| compound | case | functional | remark | calculated band gap [eV] |
|---|---|---|---|---|
| Ca-substituted rutile TiO₂ (8-f.u. supercell, 1 Ca_Ti, 1 oxygen vacancy) | minimum-energy configuration among those examined, no residual stress, sp. gr. Cm | HSE06 on r²SCAN+rVV10 geometries | not checked against measurements | 4.00 |
| anatase TiO₂ co-doped with 1 Sr substituting for Ti and 2 interstitial H per 16 formula units | minimum-energy configuration among those examined, symmetry C2, at zero applied stress | DD-PBE0 on r²SCAN+rVV10 geometries | not checked against measurements | 3.58 |